Calculated properties

Q: What does HSE06-D3(BJ)//r2SCAN+rVV10 give for the etch step (*N)SiF3 + Cl2(g) → *NCl + SiClF3(g) (Cl2 breaking the last Si-N back bond; once the site has reacted with 2 HF; the site also has a dative bond) on (0001) surface of β-Si3N4 terminated by NH2 (6.0 nm⁻²) and NH (6.0 nm⁻²) (1.50 nm² surface cell) (remark: not checked against measurements; the reference surface relaxed to a lower form)?
A: The E_ads = E(surface + reactant) − E(surface) − E(reactant) is -0.38 eV.

Task: estimate the rev-vdW-DF2 result for the C2H2* → CHC* + H* elementary reaction on Si-terminated ZrSi2 ((021) facet, axes c < a < b) (remark: this method missed its lab check).
Answer: intrinsic activation energy of the surface step, from the adsorbed reactant 0.86 eV and ETS − E(gas-phase reactant) -1.68 eV